First-principles data

An Ag–vacancy defect pair (Ag<sub>Mo</sub>–V<sub>Mo</sub>) in Mo in Im-3m, No. 229 (at the energy minimum of the migration path) was studied in r²SCAN (remark: the same calculation in PBEsol missed its lab check), where its relaxation volume equals -4.8 Å3.
wurtzite GaN with Be on 12.5% of the cation sites and Sn on 12.5% of the cation sites (stress-free, one quasi-random Ga36Be6Sn6N48 cell, single domain) was studied in HSE (remark: the same calculation in r2SCAN+rVV10 missed its lab check), where its piezo coefficient d33 equals 3.2 pm/V, its piezo coefficient d31 equals -1.5 pm/V, its piezo coefficient d15 equals -2.8 pm/V and its effective d33,f of a film clamped by its substrate, along c equals 2.36 pm/V.
Within LAK ΔSCF on r²SCAN geometries, an In atom (neighbours O at 2.12, 2.14, 2.16, 2.17 and 2.17 Å; nearest metal In at 3.02 Å) in melt-quenched amorphous InGaZnO<sub>4</sub> (quench rate 270 K/ps) (defect-free quenched configuration #2) (remark: not checked against measurements; a learned potential made the glass) is found to have an indium 3d core-level binding energy minus its mean value in the film without defects of 0.24 eV.
SiCl<sub>4</sub> on GaAs(110) with full OH coverage of the top Ga atoms and full H coverage of the top As atoms (one per atom) (molecularly adsorbed at 0.74 per nm²) was studied in r²SCAN+rVV10 (remark: the surface is metastable, as it has a lower form; at best metastable, as a reacted form is lower in r2SCAN+rVV10), where its surface distortion energy equals 0.57 eV, its adsorbate distortion energy equals 2.50 eV, its E<sub>int</sub> between the deformed adsorbate and surface equals -3.64 eV, its nonlocal dispersion contribution to the adsorption energy equals -0.41 eV, its adsorption ΔZPE equals 0.02 eV and its largest harmonic wavenumber of the adsorbed species equals 726 1/cm.
Within spin-polarized r²SCAN+rVV10 on geometries relaxed without spin, the SrMoO<sub>3</sub>(001)/wz-AlN(0001)/SrMoO<sub>3</sub>(001) heterostructure in short circuit with SrO electrode termination at both interfaces (8 cation planes thick, cubic perovskite SrMoO3 strained to fit the film, single domain) (remark: the same calculation in r2SCAN+rVV10 missed its lab check; an electrode reconstructed; an interface reacted; sensitive to spin; includes any change in the interface's bonding) is found to have a ΔΦ<sub>B</sub> for electrons (P away from electrode − P toward electrode) of 4.06 eV.
Within transition-state theory on r²SCAN+rVV10, the reaction CHO2* → CHO* + O* at a full inhibitor layer of HCOOH (bound by HCOOH → CHO2* + ½ H2; 5.6 per nm²) on pristine TiN(100) (1.78 nm² surface unit cell) (remark: this method missed its lab check on layers' densities and losses; the product can fall back, so it assumes a further step that takes 1 s; the products may lie far above their lowest places; with estimated vibrations) is found to have a log10(r<sub>net</sub> / s⁻¹) per site at 150 °C, competing reactions neglected of -26.3, a log10(r<sub>net</sub> / s⁻¹) per site at 250 °C, competing reactions neglected of -21.4, a log10(r<sub>net</sub> / s⁻¹) per site at 350 °C, competing reactions neglected of -18.0 and a log10(r<sub>net</sub> / s⁻¹) per site at 450 °C, competing reactions neglected of -15.6.
Within r²SCAN on r²SCAN+rVV10 geometries, a surface O atom (bonded to 3 Mg, and to Si of the adsorbate; 0.2 Å above the adsorbate-free surface's top heavy atom) beside the adsorbed product of the step O-H* + SiMe3(NMe2) → O-SiMe3* + HNMe2 on MgO(111) (hydroxylated, bridging OH: 13.1 nm⁻²) (surface concentration Γ = 1.09 nm⁻²) (remark: the product may have lower forms) is found to have a Bader effective charge of oxygen in the ground state of -1.63 e and an O Bader charge (core-hole state, incl. hole charge) of -0.93 e.
Within HSE, a Ge–Cr defect pair (Ge<sub>Si</sub>–Cr<sub>i</sub>) in diamond cubic Si (charge +1, spin 5/2, about C2v symmetry, nucleus: Si with 4 Si at 2.33 to 2.35 Å, 4.8 Å from the atom with the most spin, mean of 2 alike) is found to have a net spin within the atom's Voronoi cell of 0.008 electrons, a l = 0 projected spin population in the atom's PAW sphere of 0.002 electrons, a spin-up minus spin-down p occupation in the atom's PAW sphere of -0.002 electrons and a d-orbital spin population in the atom's PAW sphere of 0.002 electrons.